DFT results

Crystal & System & Functional & Remark & Bare-surface work function Φ$_{0}$ [eV] \\
\hline
bare Cu(100) substrate & ordered monolayer of the thiol C6HF5S (R-SH → RS* + ½ H2, R = pentafluorophenyl), 3.94 molecules per nm², 2 per cell & rev-vdW-DF2 & not checked against measurements & 4.84 \\
bare Al(111) & ordered monolayer of the phosphonic acid C8H19O3P (R-PO(OH)2 → RPO3* + H2, R = octyl), 3.63 molecules per nm², 1 per cell & r²SCAN+rVV10 on rev-vdW-DF2 geometries & not checked against measurements & 4.17 \\
bare Rh(111) substrate & ordered monolayer of the carboxylic acid C12H25NO2 (R-COOH → RCOO* + ½ H2, R = 11-aminoundecyl), 4.6 molecules per nm², 2 per cell & optB88-vdW on rev-vdW-DF2 geometries & not checked against measurements; noisy by about 0.05 eV & 5.47 \\
bare Ir(111) substrate & ordered monolayer of the phosphonic acid C8H19O3P (R-PO(OH)2 → RPO3* + H2, R = octyl), 4.49 molecules per nm², 2 per cell & r²SCAN+rVV10 on rev-vdW-DF2 geometries & not checked against measurements & 5.64 \\